{"compound": "zinc-blende InP", "space_group": "F-43m", "system": "In on P's site, charge +3, spin 1/2, about Cs symmetry, nucleus: In with 4 P at 2.54 to 2.57 Å, 6.52 Å from the atom with the most spin, mean of 2 alike", "method": "r2SCAN on HSE06 geometries", "remark": "this charge is never the stable one", "net unpaired spin inside the atomic Voronoi polyhedron [electrons]": 0.008}
{"compound": "monoclinic ZrO₂", "system": "Ga_Zr-Ta_Zr pair, charge -1, spin 1/2, about C1 symmetry, nucleus: Zr with 7 O at 2.06 to 2.33 Å, 3.27 Å from the atom with the most spin", "method": "hybrid DFT (HSE06)", "net unpaired spin inside the atomic Voronoi polyhedron [electrons]": 0.056, "local s-channel spin population (PAW-sphere projection) [electrons]": 0.003, "integrated d spin density inside the atomic PAW sphere [electrons]": 0.039}